First-principles data

Calculations on the reaction Ru(dmbd)(CO)2* + H2 → Ru(dmbd)(CO)(H2)* + CO on hydroxylated monoclinic ZrO2(-111), with 4.5 bridging OH per nm², carrying the product of Ru(dmbd)(CO)3 → Ru(dmbd)(CO)2* + CO (at a gas pressure of 10 Pa, in a 1.33 nm² simulation cell) with transition-state theory on optB88-vdW//r²SCAN+rVV10 (remark: not checked against measurements) yield a lg(k/s⁻¹) for the reaction starting from the adsorbed state, 250 °C of -3.6.
With transition-state theory on rev-vdW-DF2//r²SCAN+rVV10, we obtain for the reaction Ru(tmm)(CO)3 → Ru(tmm)(CO)2* + CO* (Ru(tmm)(CO)3 = tricarbonyl(trimethylenemethane)ruthenium) at a full inhibitor layer of HCOOH (bound by HCOOH → CHO2* + ½ H2; 6.7 per nm²), less one molecule per cell, on clean (111) facet of Cu (at a gas pressure of 10 Pa, in a 1.48 nm² simulation cell) (remark: not checked against measurements; from a constrained structure, not a true saddle; the inhibitors move aside, over an unknown barrier; the top may be a constrained point on the way into the layer; with estimated vibrations) a lg(k/s⁻¹) for the reaction starting from the adsorbed state, 250 °C of -1.4.
Calculations on the reaction MoOCl4 → MoOCl3* + Cl* (opening one of the surface's Si-O bonds) on amorphous SiO₂ with a surface F density of 4.1 nm⁻² (at a gas pressure of 10 Pa, in a 1.45 nm² simulation cell) with transition-state theory on optB88-vdW//r²SCAN+rVV10 (remark: r2SCAN+rVV10 missed its lab check on sticking probabilities; a higher saddle may lie on the way; one patch of a glass that a learned potential made; the slab has a lower form; with estimated vibrations) yield a lg(k/s⁻¹) for the reaction starting from the adsorbed state, 250 °C of -0.6.
With transition-state theory on rev-vdW-DF2//r²SCAN+rVV10, we obtain for the reaction O-H* + Hf(NMe2)4 → O-Hf(NMe2)3* + HNMe2 (Hf(NMe2)4 = tetrakis(dimethylamido)hafnium) at a full inhibitor layer of benzotriazole (bound by benzotriazole + OH* → C6H4N3* + H2O; 4.2 per nm²) on amorphous HfO₂ with 6.7 OH/nm² (at a gas pressure of 10 Pa, in a 1.19 nm² simulation cell) (remark: not checked against measurements; a higher saddle may lie on the way; a surface atom is drawn up, over an unknown barrier; an unconfirmed saddle; one patch of a glass that a learned potential made; with estimated vibrations) a lg(k/s⁻¹) for the reaction starting from the adsorbed state, 250 °C of -21.2.
With transition-state theory on optB88-vdW//r²SCAN+rVV10, we obtain for the reaction Si-H* + Ru(dmbd)(CO)3 → Si-Ru(CO)3(dmbd·H)* (Ru(dmbd)(CO)3 = tricarbonyl(2,3-dimethylbutadiene)ruthenium) on hydrogen-terminated silicon (110) surface with one H atom on each topmost Si (at a gas pressure of 10 Pa, in a 1.25 nm² simulation cell) (remark: r2SCAN+rVV10 missed its lab check on sticking probabilities; with estimated vibrations) a lg(k/s⁻¹) for the reaction starting from the adsorbed state, 250 °C of -0.7.
With transition-state theory on optB88-vdW//r²SCAN+rVV10, we obtain for the reaction Ru(dmbd)(CO)3 → RuC9H10O3* (in which the surface's Si-N bond parts; Ru(dmbd)(CO)3 = tricarbonyl(2,3-dimethylbutadiene)ruthenium) on amorphous Si₃N₄ surface with 4.3 F atoms and 4.3 NH groups per nm² (at a gas pressure of 10 Pa, in a 1.16 nm² simulation cell) (remark: r2SCAN+rVV10 missed its lab check on sticking probabilities; its edge-sharing tetrahedra may be unusually reactive; one patch of a glass that a learned potential made; the slab has a lower form; with estimated vibrations) a lg(k/s⁻¹) for the reaction starting from the adsorbed state, 250 °C of -8.1.
Calculations on the reaction MoCl5 → MoCl4* + Cl* at a full inhibitor layer of phenylphosphonic acid (bound by PhPO3H2 + OH* → PC6H6O3* + H2O; 3.6 per nm²) on amorphous Al2O3 with 7.2 OH per nm² (1.11 nm² cell, gas at 10 Pa) with transition-state theory on HSE06-D3(BJ)//r²SCAN+rVV10 (remark: not checked against measurements; a higher saddle may lie on the way; an unconfirmed saddle; one patch of a glass that a learned potential made; the slab has a lower form; with estimated vibrations) yield a lg(k/s⁻¹) for the reaction starting from the adsorbed state, 400 °C of -11.6.
With transition-state theory on rev-vdW-DF2//r²SCAN+rVV10, we obtain for the reaction HfCp2Cl2 → Hf(C5H5)2Cl* + Cl* (HfCp2Cl2 = dichlorobis(cyclopentadienyl)hafnium) at a full inhibitor layer of butanethiol (bound by BuSH → C4H9S* + ½ H2; 6.1 per nm²) on clean (110) facet of W (at a gas pressure of 10 Pa, in a 1.48 nm² simulation cell) (remark: not checked against measurements; a structure isn't fully relaxed; a surface atom is drawn up, over an unknown barrier; from a constrained structure, not a true saddle; its electronic state is in doubt; with estimated vibrations) a lg(k/s⁻¹) for the reaction starting from the adsorbed state, 250 °C of -62.0.